DFT results

r2SCAN+rVV10 shifted to the HSE06 gap predicts that K4SiS4 in P42/nmc, no. 137 has a direct absorption edge (α = 1 μm⁻¹) of 4.50 eV, a calculated onset–gap separation (E_onset − E_gap) of 0.45 eV, a direct absorption edge (α = 10 μm⁻¹) of 4.99 eV, a 589 nm absorption coefficient due to k-conserving transitions of 0.00 per μm and a η_max of an ideal 0.5 μm thick solar cell (direct transitions only) of 0.0 %. DFT-r2SCAN predicts that K6Be4O(CO3)6 in R-3 has a calculated minimum direct energy gap of 5.51 eV. DFT-r2SCAN gives HfGd2O5 in Pnma, no. 62 a magnetization M of 0.00 μ_B/atom. DFT-r2SCAN predicts that La10Ge3Bi3 in P-62m, no. 189 has a Fermi-level DOS including spin-orbit effects of 0.65 per eV per atom. r2SCAN+rVV10 shifted to the HSE06 gap predicts that Ba2P7Br in P21/m, no. 11 has a principal refractive index at 589 nm (axis inclined 14° to c) of 2.85, a refractive index for 589 nm light polarised at an angle of 19° to the a-axis of 2.90 and a RI at 589 nm (along b) of 2.94. r2SCAN+U predicts that CrCoCuO4 in P4122, no. 91 has an effective density of states for holes at T = 300 K of 6.6e+20 cm^-3, a ΔE to next VB (same spin) of 0.00 eV and a depth of the opposite-spin valence-band top below the VBM of 0.60 eV. DFT-r2SCAN predicts that Cu8In3Sn in P3m1 has a number of 3d electrons per copper atom in filled states of 9.8, a barycentre of the filled part of the Cu 3d band referenced to the Fermi energy of -3.24 eV, a number of 5s electrons per indium atom in filled states of 1.2, a barycentre of the filled part of the In 5s band referenced to the Fermi energy of -6.03 eV, a number of 5p electrons per indium atom in filled states of 2.5 and a barycentre of the filled part of the In 5p band referenced to the Fermi energy of -4.26 eV. r2SCAN+rVV10 predicts that Hf3TiS8 in R-3m has an average volume per atom of 22.2 Å³/atom.